Calculated properties

orthorhombic Fe2CoAl (No. 71) by phonons alone in PBEsol, with the spins held in order, at 300 K -> phonon-limited mean free path of electrons at 300 K 10.8 nm, phonon-limited resistivity at 300 K 10.82 μΩ cm
orthorhombic MnCo3 (No. 65) by phonons alone in PBEsol, with the spins held in order, at 300 K -> phonon-limited mean free path of electrons at 300 K 11.1 nm, phonon-limited resistivity at 300 K 19.18 μΩ cm
tetragonal Co2B (No. 140) by phonons alone in PBEsol, with the spins held in order, at 300 K -> phonon-limited mean free path of electrons at 300 K 8.5 nm, phonon-limited resistivity at 300 K 15.22 μΩ cm [measured: resistivity = 33 μΩ cm (298 K)]
rhombohedral Fe5Co2 (No. 166) by phonons alone in PBEsol, with the spins held in order, at 300 K -> phonon-limited mean free path of electrons at 300 K 45.8 nm, phonon-limited resistivity at 300 K 3.19 μΩ cm
tetragonal Fe8Al (No. 139) by phonons alone in PBEsol, with the spins held in order, at 300 K -> phonon-limited mean free path of electrons at 300 K 6.7 nm, phonon-limited resistivity at 300 K 19.50 μΩ cm
orthorhombic Fe3Pd5 (No. 65) by phonons alone in PBEsol, with the spins held in order, at 300 K -> phonon-limited mean free path of electrons at 300 K 68.2 nm, phonon-limited resistivity at 300 K 2.73 μΩ cm
trigonal Fe7GaAl4 (No. 164) by phonons alone in PBEsol, with the spins held in order, at 300 K -> phonon-limited mean free path of electrons at 300 K 7.8 nm, phonon-limited resistivity at 300 K 24.69 μΩ cm
orthorhombic FeCo2Ge2 (No. 51) by phonons alone in PBEsol, with the spins held in order, at 300 K -> phonon-limited mean free path of electrons at 300 K 5.2 nm, phonon-limited resistivity at 300 K 29.85 μΩ cm
triclinic Fe4Ni3 (No. 2) by phonons alone in PBEsol, with the spins held in order, at 300 K -> phonon-limited mean free path of electrons at 300 K 35.4 nm, phonon-limited resistivity at 300 K 4.62 μΩ cm
rhombohedral Zr3MnFe8 (No. 160) by phonons alone in PBEsol, with the spins held in order, at 300 K -> phonon-limited mean free path of electrons at 300 K 5.4 nm, phonon-limited resistivity at 300 K 29.80 μΩ cm
orthorhombic MnFe2B4 (No. 71) by phonons alone in PBEsol, with the spins held in order, at 300 K -> phonon-limited mean free path of electrons at 300 K 2.3 nm, phonon-limited resistivity at 300 K 77.20 μΩ cm
rhombohedral VMnCo4Ge2 (No. 166) by phonons alone in PBEsol, with the spins held in order, at 300 K -> phonon-limited mean free path of electrons at 300 K 2.8 nm, phonon-limited resistivity at 300 K 109.82 μΩ cm